compound & space group & case & functional & volume [Å³ per atom] \\
\hline
Mg$_3$Zr$_2$TaZn$_3$Sn$_3$ & P-1 & ordered, space group P-1, 56% unlike pairs & PBEsol & 18.7 \\
Co$_2$Al$_2$Si & P-3m1 & - & r2SCAN & 12.7 \\
Sr2CoTaO6 & Fm-3m & - & LDA+U & 11.3 \\
K4Ta3NbO12 & Im-3m & - & PBEsol & 12.6 \\